Calculated properties

r²SCAN gives a S dopant on a F site (2-fold site) in Zn$_2$SiF$_8$ (C2/m) (1 out of 24) a cell spin magnetic moment of 1 μ_B and a maximum site-projected spin moment of 0.502 μ_B.
HISS gives a (110)-oriented surface of Nb$_5$Pd$_4$Au intermetallic (P4/mmm) (7.9 Å thick film) (remark: doubtful: it includes the strain energy of another functional's geometry) an E$_{surf}$ of 2.27 J/m².